A Zn atom (neighbours O at 1.92, 1.92, 2.04 and 2.22 Å; nearest metal Zn at 2.95 Å) in low-density amorphous InGaZnO$_4$ (5.24 g/cm³) (no defects, quench #2) was studied in HSE06 ΔSCF on r2SCAN geometries (remark: not checked against measurements; a learned potential made the glass), where its Zn 2p BE shift vs. mean Zn BE of the defect-free film equals 0.11 eV. Within DFT (PBEsol), the band of the antisymmetric deformation of CH3 bonded to N (mixed with the antisymmetric deformation of CH3 bonded to C; 4 modes per cell) at the reacting site after the step O-H* + Mo(NtBu)2(NMe2)2 → O-Mo(NtBu)2(NMe2)* + HNMe2 on hydroxylated (101) face of α-cristobalite SiO$_2$ with 4.9 OH nm⁻² present as single silanols (1.6 nm² supercell) (remark: such values missed their lab check in r2SCAN+rVV10; the product may have lower forms) is found to have an intensity-weighted band centre (harmonic) of 1411 cm^-1. HfCl4 adsorbed on a full inhibitor layer of 3-hexyne (bound by hexyne + H* → C6H11*; 2.5 per nm²) on amorphous HfO$_2$ surface bearing 6.7 OH groups per nm² (1.19 nm² surface unit cell) was studied in transition-state theory on r2SCAN+rVV10 (remark: not checked against measurements; one patch of a glass that a learned potential made; with estimated vibrations), where its Arrhenius activation energy E$_a$,des for desorption of the intact molecule, T = 250 °C equals 1.52 eV, its log10 of the desorption prefactor of the molecularly adsorbed species in s⁻¹ at 250 °C equals 17.3, its 150 °C rate constant for desorption as the intact molecule, as log10(k/s⁻¹) equals -0.7, its 250 °C rate constant for desorption as the intact molecule, as log10(k/s⁻¹) equals 2.7 and its 350 °C rate constant for desorption as the intact molecule, as log10(k/s⁻¹) equals 5.1.